Computed values

| compound | symmetry | case | functional | remark | result |
|---|---|---|---|---|---|
| NiPdLaSb₂ | P4/nmm, #129 | neutral antimony-on-palladium antisite, 30-atom cell | PBEsol | - | D(E) averaged from about 0.4 eV below to about 0.4 eV above EF 0.425 states/eV per atom |
| Cu₂Fe₂Zr₃P₄ | P3̄m1, #164 | hafnium substituting for zirconium (next to 6 Cu and 6 P), 1 in 9 | PBEsol | - | D(E) averaged from about 0.4 eV below to about 0.4 eV above EF 0.486 states/eV per atom |
| Fe₄ZrCaSi₄ | P4/mmm, #123 | zinc substituting for silicon (5-fold site), 1 in 16 | PBEsol | - | D(E) averaged from about 0.4 eV below to about 0.4 eV above EF 0.936 states/eV per atom |
| CrAg₂O₂ | P3̄m1, #164 | neutral silver-on-chromium antisite, 35-atom cell | r²SCAN+rVV10 | - | D(E) averaged from about 0.4 eV below to about 0.4 eV above EF 0.268 states/eV per atom; spin polarization P close to the Fermi level 78.88 %; net spin magnetisation per cell 14.26 μB; largest atomic spin magnetic moment 2.320 μB |
| SnPt₆Ti | P4/mmm, #123 | aluminum substituting for tin, 1 in 4 | r²SCAN | - | D(E) averaged from about 0.4 eV below to about 0.4 eV above EF 0.396 states/eV per atom |
| Pt4Cu3 | R3 | neutral Pt vacancy (site 1 of 2), 28-atom cell | PBEsol | - | D(E) averaged from about 0.4 eV below to about 0.4 eV above EF 0.838 states/eV per atom |
| AgRhBa₂N | P4/mmm, #123 | phosphorus substituting for nitrogen, 1 in 6 | r²SCAN+rVV10 | - | D(E) averaged from about 0.4 eV below to about 0.4 eV above EF 0.391 states/eV per atom |
| InPd₂ | C2/m, #12 | neutral interstitial boron atom, 36-atom cell | HSE06 | - | D(E) averaged from about 0.4 eV below to about 0.4 eV above EF 0.265 states/eV per atom |
| Ta₄ZrC₅ | I4/mmm, #139 | neutral tantalum vacancy defect (site 1 of 2), 50-atom cell | r²SCAN+SOC | - | D(E) averaged from about 0.4 eV below to about 0.4 eV above EF 0.256 states/eV per atom |
| AlZnPtRu | F4̄3m, #216 | - | BEEF-vdW | - | D(E) averaged from about 0.4 eV below to about 0.4 eV above EF 0.333 states/eV per atom |
| Mo₂NbVO₁₀ | P4mm, #99 | neutral interstitial hydrogen atom, 28-atom cell | HSE06 | - | D(E) averaged from about 0.4 eV below to about 0.4 eV above EF 0.043 states/eV per atom; spin polarization P close to the Fermi level -47.69 %; net spin magnetisation per cell 1 μB; largest atomic spin magnetic moment 0.748 μB |
| Sc₄SbTe₃ | Cmmm, #65 | neutral scandium self-interstitial, 32-atom cell | r²SCAN+SOC | - | D(E) averaged from about 0.4 eV below to about 0.4 eV above EF 0.682 states/eV per atom |
| SnIn₂Pd₄Ca | R3̄m, #166 | - | r²SCAN+D3(BJ)-ATM | - | D(E) averaged from about 0.4 eV below to about 0.4 eV above EF 0.320 states/eV per atom |
| Ga₂CoZr₆ | P6̄2m, #189 | tantalum substituting for zirconium (14-fold site), 16.7% Ta | PBEsol | - | D(E) averaged from about 0.4 eV below to about 0.4 eV above EF 0.996 states/eV per atom |
| Ti3Cu2O | P4132 | neutral O interstitial, 24-atom cell | vdW-DF3-opt1 | - | D(E) averaged from about 0.4 eV below to about 0.4 eV above EF 0.849 states/eV per atom |
| Cu₂LuSi₂ | I4/mmm, #139 | neutral copper-on-silicon antisite, 25-atom cell | PBEsol | - | D(E) averaged from about 0.4 eV below to about 0.4 eV above EF 0.283 states/eV per atom |
| AgAuMgSr | R3m, #160 | hafnium substituting for strontium, 1 in 13 | HSE06 | - | D(E) averaged from about 0.4 eV below to about 0.4 eV above EF 0.409 states/eV per atom |
| RuOsTa₂ | C2, #5 | - | r²SCAN | - | D(E) averaged from about 0.4 eV below to about 0.4 eV above EF 0.612 states/eV per atom; enthalpy of mixing ΔH_mix from the Imma end members TaRu and TaOs -5.796 meV per atom |
| Y3IrPdAgIn3 | P3 | Sn substituting for In, 1 in 9 | r²SCAN+SOC | - | D(E) averaged from about 0.4 eV below to about 0.4 eV above EF 0.473 states/eV per atom |
| AgCuAl6 | Fm-3m | neutral Cu-on-Al antisite, 32-atom cell | LDA | doubtful | D(E) averaged from about 0.4 eV below to about 0.4 eV above EF 0.361 states/eV per atom |
| Pt₂Te₃ | C2/m, #12 | - | r²SCAN | - | D(E) averaged from about 0.4 eV below to about 0.4 eV above EF 0.308 states/eV per atom |
| In₉Ag₂Sr₃ | C2/m, #12 | neutral indium-on-strontium antisite (17-fold site), 28-atom cell | LDA | - | D(E) averaged from about 0.4 eV below to about 0.4 eV above EF 0.342 states/eV per atom |
| A15 SnMo₃ | Pm3̄n, #223 | bismuth substituting for tin, 1 in 8 | LDA | - | D(E) averaged from about 0.4 eV below to about 0.4 eV above EF 0.603 states/eV per atom |
| Pd₄HfTe₅Se₅ | P3m1, #156 | - | optB88-vdW | - | D(E) averaged from about 0.4 eV below to about 0.4 eV above EF 0.440 states/eV per atom |